Computed values

At the PBE+D3(BJ) level, TiSnS4 (P3m1) (at 1.5 GPa) shows a volume of 19.8 A^3/atom.
According to PBE+D3(BJ), Ta2WS6 (Cm) (+2% biaxial strain in the (001) plane) has a density of states within about 0.2 eV of the Fermi energy of 0.543 states/eV per atom, a strain energy of 11.66 meV per atom and a half-trace of the in-plane stress tensor (compression negative) of 5.125 GPa.
According to MACE-MPA-0 (machine-learned potential), FeLa2BiO6 (R-3) has an elastic stiffness c44 of 23.82 GPa, a Poisson's ratio (Voigt–Reuss–Hill average) of 0.339, an isotropic aggregate V_P of 4.406 km s⁻¹, a shear sound speed (polycrystalline) of 2.177 km s⁻¹ and a θ_D^el of 296.0 K.
At the DFT (PBE) level, Ba3HfTi2O9 (Cmmm) shows a conduction-band effective mass of 0.68 m_0.
At the GW (G₀W₀@PBE) level, α-CsPbI3 (Pm-3m) shows a calculated min. direct gap of 2.179 eV.
Measurements on AlP (F-43m) find a bulk modulus of 95 GPa. According to PET-OMat-S+D3(BJ) (machine-learned potential), AlP (R-3m) has an incompressibility of 78 GPa.
At the DFT (PBEsol) level, PtCo3Ge2Si2 (Pm) (+2% uniaxial strain along [001], other dimensions held) shows a density of states within about 0.2 eV of the Fermi energy of 0.396 states/eV per atom, a strain energy of 4.290 meV per atom and a uniaxial stress (tension positive) of 5.411 GPa.
At the WC level, TaSi5C6 (P3m1) shows a volume of 11.1 A^3/atom.
At the PW91 level, RhCo (P3m1) (P3m1 order with 38% unlike pairs) shows a net magnetic moment μ of 1.01 μB per atom.
At the LDA (VWN) level, PdZnAl6 (Pmmm) (-3% uniaxial strain along [100]) shows a density of states within about 0.2 eV of the Fermi energy of 0.327 states/eV per atom.
At the PBE+D3 level, tetragonal LiInO2 (-3.6% biaxial strain in the (001) plane, other dimensions held) shows a strain energy of 32.84 meV per atom and a half-trace of the in-plane stress tensor (compression negative) of -14.43 GPa.
According to DFT (r2SCAN), ordered Zr0.5Ti0.5I4 (C2) has a calculated min. direct gap of 1.402 eV.